With DFT (PBEsol), we obtain for the Ru-In compound RuIn₂ (#123) a D(E) averaged from about 0.4 eV below to about 0.4 eV above EF of 0.478 states/eV per atom, a VRH shear modulus G of 61.39 GPa, an E_Hill of 157.0 GPa, a ν_VRH of 0.279, a longitudinal acoustic velocity (polycrystalline average) of 4.758 km s⁻¹ and a vt (polycrystal) of 2.636 km s⁻¹.
With r2SCAN meta-GGA, we obtain for the Ti-Zn-Rh compound Ti₄ZnRh (#129) a D(E) averaged from about 0.4 eV below to about 0.4 eV above EF of 0.644 states/eV per atom.
Calculations on NbWZr₂S₈ (niobium tungsten zirconium sulfide) (#156) (at 1.5 GPa) with GFN1-xTB (tight binding) yield a D(E) averaged from about 0.4 eV below to about 0.4 eV above EF of 0.454 states/eV per atom.
With r2SCAN meta-GGA, we obtain for WAlO₄ (tungsten aluminum oxide) (#8) a D(E) averaged from about 0.4 eV below to about 0.4 eV above EF of 0.180 states/eV per atom and a configurational energy (C2/m ordering taken as zero) of 146.0 meV/atom.
With r2SCAN meta-GGA, we obtain for the Mn-W-Co compound MnW₃Co₈ (#115) (on the lattice of NbW3Co8) a D(E) averaged from about 0.4 eV below to about 0.4 eV above EF of 0.959 states/eV per atom, a degree of spin polarisation around EF of -40.94 % and a largest atomic spin magnetic moment of 3.708 μ_B.
With MVS, we obtain for the V-Pd-Au-Ni compound V₂PdAuNi₈ (#115) a D(E) averaged from about 0.4 eV below to about 0.4 eV above EF of 0.975 states/eV per atom.
With DFT (PBEsol), we obtain for YBa2Ag3O6 (P4/mmm) (at 16 GPa) a D(E) averaged from about 0.4 eV below to about 0.4 eV above EF of 0.097 states/eV per atom.
With DFT (PBEsol), we obtain for Fe2Sn (P-3m1) (spins alternating (11-20) planes) a D(E) averaged from about 0.4 eV below to about 0.4 eV above EF of 1.190 states/eV per atom, a largest atomic spin magnetic moment of 2.569 μ_B and an energy difference E − E(FM start) of 74.20 meV per Fe atom.